compound & symmetry & method & bandgap difference (lowest direct − fundamental, DD-r2SCANH) [eV] \\
\hline
WSrO$_{4}$ & #14 & DD-r2SCANH with spin-orbit coupling & 0.06 \\
NbLaO$_{4}$ & #4 & DD-r2SCANH with spin-orbit coupling & 0.02 \\
LiCuTiO3 & R3c & DD-r2SCANH with spin-orbit coupling & 0.01 \\
LiAlSi3C4 & Pmn21 & DD-r2SCANH & 0.37 \\
chalcopyrite ZnSiAs$_{2}$ & - & DD-r2SCANH with spin-orbit coupling & 0.00 \\
Mg2Sb3(BF4)4F9 & P1 & DD-r2SCANH with spin-orbit coupling & 0.05 \\
RhSnSbO6 & P42nm & DD-r2SCANH with spin-orbit coupling & 0.12 \\
MoTi$_{3}$Bi$_{5}$YO$_{18}$ & #1 & DD-r2SCANH with spin-orbit coupling & 0.29 \\
LaLuB$_{2}$O$_{6}$ & #11 & DD-r2SCANH with spin-orbit coupling & 0.12 \\
BeCu$_{2}$O$_{2}$ & #139 & DD-r2SCANH with spin-orbit coupling & 0.45 \\
CaSO$_{4}$ & #141 & DD-r2SCANH & 0.00 \\
Na4Ga3Ti3O12I & P-43n & DD-r2SCANH with spin-orbit coupling & 0.00 \\
Hg3V2O6 & C2/m & DD-r2SCANH with spin-orbit coupling & 0.00 \\
CuAg$_{4}$I$_{5}$ & #12 & DD-r2SCANH with spin-orbit coupling & 0.00 \\
RbBaSnNbO6 & P63mc & DD-r2SCANH with spin-orbit coupling & 0.00 \\
Cs$_{3}$PO$_{4}$ & #62 & DD-r2SCANH with spin-orbit coupling & 0.00 \\